First-principles data

A neutral S-on-Pb antisite in galena (PbS) (space group Fm-3m) (32-atom cell) was studied in LDA (remark: doubtful: the moment doesn't fit the electron count, so bands are partly filled on this k-mesh), where its theoretical energy gap between occupied and unoccupied states equals 0.000 eV.
Mg replacing Zn in trigonal CdZnO₂ (space group P3m1) (25% Mg substitution) was studied in PBEsol, where its theoretical energy gap between occupied and unoccupied states equals 0.166 eV.
Neutral Al on the As site (next to 4 Ga) in trigonal Ga₂AlAs₂Sb (space group P3m1) (24-atom simulation cell) was studied in PBEsol+D3(BJ), where its theoretical energy gap between occupied and unoccupied states equals 0.000 eV.
Within PBEsol, the neutral S vacancy in hexagonal Ba₂Li₂CS (space group P-6m2) (24-atom simulation cell) is found to have a theoretical energy gap between occupied and unoccupied states of 0.086 eV.
Within PBEsol, monoclinic In₂Ga₃As₃Sb₂ (space group Cm) is found to have a theoretical energy gap between occupied and unoccupied states of 0.000 eV.
Within HSE06, Bi replacing Pb in a sheet of PbFI (in-plane εxx = εyy = +1.5%, 1/8 substitution) is found to have a theoretical energy gap between occupied and unoccupied states of 1.722 eV, a total spin magnetic moment of the cell of 1 μB and a largest on-site spin moment of 0.612 μB.
Ga replacing In in rhombohedral Co₃InPbS₂ (space group R-3m) (1/4 substitution) was studied in PBEsol, where its theoretical energy gap between occupied and unoccupied states equals 0.095 eV.
Within PW91, Zn replacing Ga (site 2 of 4) in monoclinic InGa₄PAs₄ (space group Cm) (12.5% Zn substitution) is found to have a theoretical energy gap between occupied and unoccupied states of 0.000 eV.
Within PBEsol, Ge replacing Sb in a sheet of Bi₂Sb₂SeTe₅ (1/4 substitution) is found to have a theoretical energy gap between occupied and unoccupied states of 0.000 eV.
CdZn3O4 (space group P3m1) was studied in LDA, where its theoretical energy gap between occupied and unoccupied states equals 0.065 eV.
Within PBEsol0, As substituting for S (7-fold site) in Cs2S3 (space group Cmc21) (8.33% As) is found to have a theoretical energy gap between occupied and unoccupied states of 2.080 eV, a total spin magnetic moment of the cell of 1 μB and a largest on-site spin moment of 0.302 μB.
Within HSE06@PBE, the neutral Se vacancy (site 6 of 7) in trigonal W₄SSe₇ (space group P3m1) (36-atom simulation cell) is found to have a theoretical energy gap between occupied and unoccupied states of 0.772 eV.
A neutral Mg-on-Ca antisite in CaMgSi (space group Pnma) (24-atom cell) was studied in optB88-vdW, where its theoretical energy gap between occupied and unoccupied states equals 0.000 eV.
Within PBE+D3(BJ), trigonal CdHgZnTe₃ (space group P3m1) (ε_biaxial = -2.4%, strain plane (0001) in the ordered-cell basis) is found to have a theoretical energy gap between occupied and unoccupied states of 0.147 eV.
C replacing N (site 4 of 7) in rhombohedral Y₃Sc₄N₇ (space group R3m) (14.3% C substitution) was studied in PBEsol, where its theoretical energy gap between occupied and unoccupied states equals 0.000 eV.
A neutral Ga vacancy (site 4 of 5) in InGa5As6 (space group P1) (24-atom cell) was studied in PBE, where its theoretical energy gap between occupied and unoccupied states equals 0.000 eV.
trigonal Ga₆P₃As₂Sb (space group P3m1) was studied in PBE+D3 (remark: doubtful), where its theoretical energy gap between occupied and unoccupied states equals 0.000 eV.
cubic indium nitride was studied in PBEsol, where its theoretical energy gap between occupied and unoccupied states equals 0.000 eV.
Within r2SCAN+D3(BJ), Li replacing Zn in orthorhombic ZnGeCSe (space group I2₁2₁2₁) (25% Li substitution) is found to have a theoretical energy gap between occupied and unoccupied states of 0.000 eV.
Within r²SCAN, the neutral As vacancy in cubic lithium arsenide (space group Fm-3m) (64-atom simulation cell) is found to have a theoretical energy gap between occupied and unoccupied states of 0.000 eV.
Within r2SCAN0, a neutral Li interstitial in BN (space group P-6m2) (48-atom cell) is found to have a theoretical energy gap between occupied and unoccupied states of 1.209 eV.
Ga replacing Si in orthorhombic SnSi (space group Pmma) (12.5% Ga substitution) was studied in PBE, where its theoretical energy gap between occupied and unoccupied states equals 0.000 eV.
The neutral P vacancy (site 2 of 5) in trigonal Ga₆P₅As (space group P3m1) (36-atom simulation cell) was studied in HSE06, where its theoretical energy gap between occupied and unoccupied states equals 0.000 eV and its largest on-site spin moment equals 0.082 μB.
Within PBE+D3(BJ), a neutral Sb vacancy (site 3 of 5) in InAl4Sb5 (space group P1) (30-atom cell) (remark: doubtful: the moment doesn't fit the electron count, so bands are partly filled on this k-mesh) is found to have a theoretical energy gap between occupied and unoccupied states of 0.000 eV.